transition-state theory on rev-vdW-DF2//r2SCAN+rVV10 run on hydroxyl-covered hexagonal La2O3(0001) (OH coverage 10.0 nm⁻²), reaction MoF6 → MoF5* + F*, 1.20 nm² cell, gas at 10 Pa (remark: this method missed its lab check on sticking probabilities; other bonds change too; the slab has a lower form; the surface has many forms, and lower ones may exist) finished: log10 of the rate constant of the reverse reaction in s⁻¹ at 250 °C = 4.8
transition-state theory on r2SCAN+rVV10 run on amorphous SiO2 with 4.1 OH per nm², reaction O-H* + Ni(dmap)2 → O-Ni(dmap)* + Hdmap (Ni(dmap)2 = bis(1-dimethylamino-2-propoxo)nickel), 1.45 nm² cell, gas at 10 Pa (remark: this method missed its lab check on sticking probabilities; a spin crossing wasn't calculated; a structure isn't fully relaxed; an unconfirmed saddle; its electronic state is in doubt; one patch of a glass that a learned potential made; the path was followed in a higher electronic state; the slab has a lower form; with estimated vibrations) finished: Arrhenius Ea of the reaction from the adsorbed state at 250 °C = 0.51 eV, log10(A / s⁻¹) for the reaction from the adsorbed state at 250 °C = 9.9, base-10 logarithm of the unimolecular rate constant from the adsorbed state in s⁻¹ at 250 °C = 5.0, log10 of the rate constant of the reverse reaction in s⁻¹ at 250 °C = 5.9, base-10 logarithm of the reactive sticking coefficient, 250 °C = 0.0
rev-vdW-DF2//r2SCAN+rVV10 run on TiN(111) ending in a complete oxygen layer at the would-be nitrogen sites, with every third O atom bonded to H, reaction Ru(C6H6)(chd) → Ru(C6H6)* + chd (Ru(C6H6)(chd) = (benzene)(1,3-cyclohexadiene)ruthenium), 0.93 nm² cell (remark: r2SCAN+rVV10 missed its lab check on barriers; crowded by its periodic images; its electronic state is in doubt) finished: transition-state energy relative to the adsorbed state = 2.75 eV, TS energy relative to separated reactants = 1.93 eV
r2SCAN+rVV10 run on clean Cu(111) surface, reaction Hf(NMe2)4 → C8H23HfN4* + H* (by C-H scission; Hf(NMe2)4 = tetrakis(dimethylamido)hafnium) at a full inhibitor layer of butanoic acid (bound by nPrCOOH → C4H7O2* + ½ H2; 6.1 per nm²), 1.48 nm² cell (remark: not checked against measurements; a surface atom is drawn up, over an unknown barrier; from a constrained structure, not a true saddle) finished: TS energy relative to separated reactants = 3.40 eV, transition-state energy relative to the adsorbed state = 4.00 eV
transition-state theory on HSE06-D3(BJ)//r2SCAN+rVV10 run on w-CoO(0001) with a bridging OH density of 5.7 × 10¹⁴ cm⁻² (Co native oxide model), MoO2Cl2 adsorbed on a full inhibitor layer of acetylacetone (enol) (bound by Hacac + OH* → C5H7O2* + H2O; 2.8 per nm²), 1.40 nm² cell (remark: not checked against measurements; with estimated vibrations) finished: Arrhenius parameter Ea of molecular desorption at 400 °C = 2.38 eV, base-10 logarithm of the rate constant for desorption of the intact molecule in s⁻¹ at 250 °C = -5.2, base-10 logarithm of the rate constant for desorption of the intact molecule in s⁻¹ at 400 °C = -0.1, base-10 logarithm of the rate constant for desorption of the intact molecule in s⁻¹ at 550 °C = 3.1
transition-state theory on r2SCAN+rVV10 run on θ-TaN(0001), with a full layer of NH in the places of the next N, Mo(CO)6 adsorbed, 0.89 nm² cell (remark: not checked against measurements) finished: base-10 logarithm of the rate constant for desorption of the intact molecule in s⁻¹ at 150 °C = 12.3
r2SCAN+rVV10 run on clean (010) surface of orthorhombic NiSi (Pnma, b < a and b < c), reaction Hf(NMe2)4 → C8H23HfN4* + H* (by C-H scission; Hf(NMe2)4 = tetrakis(dimethylamido)hafnium), 1.13 nm² cell (remark: this method missed its lab check on barriers; crowded by its periodic images; the slab has a lower form) finished: transition-state energy relative to the adsorbed state = 1.23 eV, TS energy relative to separated reactants = -2.43 eV
transition-state theory on optB88-vdW//r2SCAN+rVV10 run on clean Ru(0001) surface, reaction Hf(NMe2)4 → C8H23HfN4* + H* (by C-H scission; Hf(NMe2)4 = tetrakis(dimethylamido)hafnium) at a full inhibitor layer of CF3C2H4SH (bound by CF3C2H4SH → C3H4SF3* + ½ H2; 5.7 per nm²), less one molecule per cell,, 1.57 nm² cell, gas at 10 Pa (remark: not checked against measurements; an unconfirmed saddle; the reference layer relaxed to a lower form; with estimated vibrations) finished: Arrhenius Ea of the reaction from the adsorbed state at 250 °C = 1.52 eV, base-10 logarithm of the unimolecular rate constant from the adsorbed state in s⁻¹ at 250 °C = -6.0, base-10 logarithm of the reactive sticking coefficient, 250 °C = -18.9